DFT results

Q: What does r2SCAN+D4 give for a Hg-on-Cd substitution (Hg(Cd)) (next to 2 S and 2 Se) in Cd3S3SeZn in Amm2 (1 in 12)?
A: The theoretical largest gap near EF is 1.142 eV and the theoretical HOMO-LUMO energy gap ΔEHL is 1.142 eV.

Task: estimate the r2SCAN50 result for a neutral Ti vacancy in Ti2Cl3Br3 in P-62m (24-atom cell) (remark: doubtful).
Answer: theoretical largest gap near EF 3.427 eV

Q: What does r2SCAN give for a (101) slab of Cr2LaP2 in I4/mmm (3.6 Å film) (remark: doubtful)?
A: The surface formation energy is 1.1 J m-2.

Q: What does r2SCAN give for Au3In3S3SeTe2 in Cm (remark: doubtful: this method may have relaxed the cell to another structure than the given one)?
A: The density of states within about 0.4 eV of the Fermi energy is 0.232 states/eV per atom, the G_VRH is 8.75 GPa, the Young's modulus (Voigt–Reuss–Hill average) is 24.22 GPa and the ΔE_mix vs. R3m AuInSTe and R3m AuInSSe is -0.434 meV per atom.